formula  space group  system  method  remark  energy per atom referenced to the P1-ordered phase with 71% unlike pairs [meV/atom]
Ag₂SnGeSi₂P₆  P1  P1-ordered, unlike-pair fraction 43%  HISS  doubtful: it includes the strain energy of another functional's geometry  -3.333